Simulation summary

At the DD-PBE0 on HSE06 geometries level, a missing Si atom in zircon-type ZrSiO4 (charge -3, spin 1/2, about Cs symmetry, nucleus: Zr with 8 O at 1.91 to 2.37 Å, 4.52 Å from the atom with the most spin) (remark: this charge is never the stable one) shows a ∫(ρ↑ − ρ↓) dV over the atom's Voronoi cell of 0.001 electrons.
According to rev-vdW-DF2, the band of the C-C stretch of CH3 bonded to C (mixed with the skeletal bend at Zn bonded to C and two O; one mode per cell) at the reacting site after the step O-H* + ZnEt2 → O-ZnEt* + C2H6 on hydroxylated (-111) face of monoclinic-phase HfO2 with singly coordinated OH at 2.3 nm⁻² and bridging OH at 2.3 nm⁻² (1.3 nm² surface cell) (remark: not checked against measurements; the product may have lower forms) has an IR intensity per cell with the field normal to the surface of 0.0 km/mol.
At the r²SCAN-D4//ωB97X-D3(BJ) level, the gas-phase dissociative ionization e⁻ + HNMe2 → NHMe + CH3⁺ + 2 e⁻ (parent molecule: dimethylamine) shows a thermodynamic energy threshold E_thr at 0 K of 13.20 eV.
According to HISS, the complex formed by H at an interstitial site and substitutional Sn in diamond cubic Si (Fd-3m) (overall spin moment 0 μB when the defect charge is +1, 1 μB when it is 0, metastable arrangement when it is 0) (remark: one charge is never the lowest (negative U); such values missed their lab check) has a reorganisation energy λ for q = +1, starting at the q = 0 equilibrium geometry of 0.10 eV, a Huang–Rhys factor S for relaxation in charge state +1 from the geometry of charge state 0 of 8.0, an effective vibrational energy ħΩ of the charge +1 state along the +1/0 configuration coordinate of 12 meV, a reorganisation energy λ for q = 0, starting at the q = +1 equilibrium geometry of 0.06 eV, a Huang–Rhys factor S for relaxation in charge state 0 from the geometry of charge state +1 of 5.3 and an effective vibrational energy ħΩ of the charge 0 state along the +1/0 configuration coordinate of 12 meV.
According to RPBE, diffusion of the interstitial O along the (211) twin boundary in θ-CuAl2 (remark: not checked against measurements) has a ΔE_seg (reference: same defect in bulk CuAl2, negative = segregation favored) of -0.39 eV.
At the r²SCAN+rVV10 level, a C atom (bonded to 3 C) of gaseous 1-methylcyclopentadiene (MeCpH) (isolated molecular species) shows a shortest C-C bond distance of 1.35 Å and a longest C–C bond of 1.50 Å.
According to optB88-vdW on rev-vdW-DF2 geometries, an ordered monolayer of the thiol C12H10S (R-SH → RS* + H*, R = biphenyl-4-yl, H* on a surface anion) on ZrO2(-111) (monoclinic, clean surface) (packing density 4.51 molecules/nm², 2 per supercell) (remark: this kind of calculation missed its lab check; such changes were mostly too negative; protons moved, so the layer isn't quite the equation's product) has a ΔΦ (vacuum level shift, no band bending) of -1.02 eV.
According to optB88-vdW//rev-vdW-DF2, the reaction SiOCH(CH2N(CH3)2)(CH3)* → dmap* + Si* on Si-terminated NiSi2(111) (dmap: 1-dimethylamino-2-propoxide) (remark: the same calculation in rev-vdW-DF2 missed its lab check; no saddle was found on the path) has a barrier along the proposed path, relative to the adsorbed reactant of 0.08 eV.
According to transition-state theory on r²SCAN+rVV10 (no better than guessing on published processes), the initial uptake of bis(tert-butylimido)bis(dimethylamido)molybdenum after the inhibitor trimethoxy(propyl)silane (100 Pa; a layer with a one-molecule gap in each cell wherever it stays) on uncovered TiN(100) compared with amorphous SiO2 having an OH density of 4.1 nm⁻² (p_precursor = 10 Pa) (remark: this method missed its lab check on sticking probabilities; first steps on ideal surfaces, not a film's selectivity; one patch of a glass that a learned potential made; the slab has a lower form; this approach missed its lab check on selectivity; uptake on SiO2 may be too high; uptake on TiN(100) may be too high) has a decimal log of the ratio of uptake rates on TiN(100) and on SiO2 at 250 °C of 0.0 and a decimal log of the ratio of uptake rates on TiN(100) and on SiO2 at 350 °C of 0.0.
At the HSE06 + Boltzmann transport with a constant relaxation time level, tetragonal AlHf2 (I4/mcm) (r2SCAN lattice parameters and atomic positions) (remark: the same calculation in r2SCAN missed its lab check on Hall coefficients for a constant mean free path; so anisotropic that a polycrystal's value can lie far from the mean) shows a weak-field ordinary Hall coefficient at 295 K with the magnetic field along the a axis of 1.42 ×10⁻¹⁰ m³/C, a low-field ordinary RH (295 K, H ∥ c) of 8.41 ×10⁻¹⁰ m³/C and an ordinary ⟨RH⟩ (295 K, B → 0, orientation average) of 3.75 ×10⁻¹⁰ m³/C.
At the rev-vdW-DF2//r²SCAN+rVV10 level, the reaction [C5H4N]* + Hf(NMe2)4 → NMe2* + [C5H4N]Hf(NMe2)3* (Hf(NMe2)4 = tetrakis(dimethylamido)hafnium) at a full inhibitor layer of pyridine (bound by pyridine → C5H4N* + ½ H2; 4.6 per nm²) on Mo(110) (clean surface) (surface cell area 1.54 nm²) (remark: not checked against measurements; a structure isn't fully relaxed; from a constrained structure, not a true saddle) shows an apparent barrier (transition state vs. separated reactants) of 3.19 eV and a transition-state energy relative to the adsorbed state of 3.78 eV.
At the ωB97X-D3(BJ) level, gaseous CH2=C=CH2 (name: allene) shows a charge on each CH2 unit by Hirshfeld partitioning of 0.02 e and a Hirshfeld partial atomic charge on the carbon without a bonded hydrogen neighbour of -0.04 e.